Simulation summary

In3P2As (space group #9), uniaxial strain ε = +1% along [001]; PBEsol; unit-cell edge length a: 7.284 Å; unit-cell edge length b: 12.56 Å; c-axis length: 7.348 Å; volumetric mass density: 5.056 g/cm3; mean nearest-neighbour distance: 2.560 Å; minimum distance from In to its nearest neighbors: 2.543 Å
Ag7CuO4 (space group #166), under biaxial strain of +1% in the (10-10) plane; CHGNet 0.3.0 (machine-learned potential); elastic strain energy: 0.175 meV atom⁻¹; mean biaxial stress (tension positive): 0.221 GPa
CrW4 (space group #166), under biaxial strain of -2% in the (11-20) plane; PET-OMat-S (machine-learned potential); elastic strain energy: 19.20 meV atom⁻¹; mean biaxial stress (tension positive): -10.43 GPa
Al2NP (space group #160); LDA; cell volume per atom: 14.6 Å3/atom
LaYSc2O6 (space group P-3m1), -1.5% biaxial strain in the (0001) plane; PBE; elastic strain energy: 5.129 meV atom⁻¹; mean biaxial stress (tension positive): -3.752 GPa
Sr2TiSnO6 (space group P4/mmm), on the lattice of Ba2TiSnO6; TPSS; calculated bandgap: 2.31 eV
FeCoNi6 (space group P4/mmm); PET-OMat-S (machine-learned potential) (remark: without LO-TO splitting); highest-frequency Γ mode without LO–TO splitting: 275 cm^-1
LiAsF6 (space group R-3); HSE06@PBE; calculated bandgap: 7.44 eV
tetragonal CsO2 (space group #139), (001)-plane biaxial strain: +2%, cell clamped out of plane; SevenNet-l3i5 (machine-learned potential); minimum optical phonon frequency ω_min at the Γ point (imaginary modes negative): 78.29 cm^-1
ScBaBO3F2 (space group #190); SevenNet-0 (machine-learned potential); heat of formation: -3.32 eV/atom
Pb2AsTaO6 (space group #38); PET-OMAD-S (machine-learned potential); cell volume per atom: 14.6 Å3/atom
InGe2BiSe5 (space group P3m1); rev-vdW-DF2; volumetric mass density: 6.250 g/cm3; mean nearest-neighbour distance: 2.738 Å; unit-cell edge length a: 4.000 Å; c-axis length: 16.56 Å; mean distance d_avg of the 6 nearest atoms from the In site: 2.818 Å
NiRu2Ge2Si (space group #156), 9 GPa; PBEsol; cell volume per atom: 12.5 Å3/atom
Pd5Pt5Ba2 (space group #65), under biaxial strain of -2.25% in the (001) plane; PBEsol; unit-cell edge length a: 5.301 Å; unit-cell edge length b: 9.242 Å; c-axis length: 8.898 Å; volumetric mass density: 13.58 g/cm3; mean nearest-neighbour distance: 2.738 Å; strain perpendicular to the (001) plane: 1.706 %
InRuSn4 (space group I4/mcm); PBE; bulk elastic modulus: 65 GPa
CuZn2O3 (space group C2); PBEsol; cell volume per atom: 11.6 Å3/atom
SnSSe (space group #156), in the unit cell of GeSSe; PBE+D3(BJ); elastic constant C44: 16.99 GPa
HfTi5CN5 (space group #8), uniaxial strain ε = -1% along [100]; GFN1-xTB (tight binding); elastic strain energy: 0.808 meV atom⁻¹; uniaxial stress (tension positive): -3.049 GPa
V2TiHfO8 (space group #8); MACE-MPA-0 (machine-learned potential); cell volume per atom: 12.9 Å3/atom
AlScN2 (space group #166); PBE (remark: doubtful: it includes the strain energy of another functional's geometry); heat of formation: -1.46 eV/atom
Sc3Al5N8 (space group Pm); PBEsol; cell volume per atom: 11.7 Å3/atom
Al2Li2SiGe3O12 (space group #1), uniaxial strain ε = -1.6% along [100]; PBE; harmonic mean of the directional hole effective masses: 2.165 m₀; elastic strain energy: 1.553 meV atom⁻¹; uniaxial stress (tension positive): -2.580 GPa
AlGa3N4 (space group #6), under biaxial strain of -3% in the (001) plane; revTPSS; electron effective mass m*: 0.20 m₀
AlGa3 (space group #139); LDA; DOS within ~0.2 eV of E_F: 0.393 states/eV per atom; mean Fermi speed: 14.55 10⁵ m/s
CsInSe3 (space group P21/c); HSE06@PBE; calculated bandgap: 2.31 eV
CaSrTe2 (space group #123); WC; harmonic mean of the directional hole effective masses: 0.323 m₀
MgSiO3 (space group #161), uniaxial strain ∥ [1-100]: -2.4%, transverse dimensions constant; PBEsol; uniaxial stress (tension positive): -12.13 GPa
PbNiCoS4 (space group #8); r2SCAN (remark: doubtful: it includes the strain energy of another functional's geometry); heat of formation: -0.29 eV/atom
wurtzite SiGe (space group #186); PET-MAD-S 1.6 (machine-learned potential); minimum optical phonon frequency ω_min at the Γ point (imaginary modes negative): 81.46 cm^-1
Ti3HfSi4 (space group #6); r2SCAN+rVV10; DOS within ~0.2 eV of E_F: 0.268 states/eV per atom
Zn2CdMgS4 (space group #38), under biaxial strain of +1.2% in the (010) plane; r2SCAN; unit-cell edge length a: 3.972 Å; unit-cell edge length b: 7.771 Å; c-axis length: 11.40 Å; volumetric mass density: 3.735 g/cm3; mean nearest-neighbour distance: 2.391 Å; minimum distance from Cd to its nearest neighbors: 2.527 Å
Mg2CdZnO4 (space group R3m), at 3 GPa; PET-OMat-S (machine-learned potential); cell volume per atom: 10.6 Å3/atom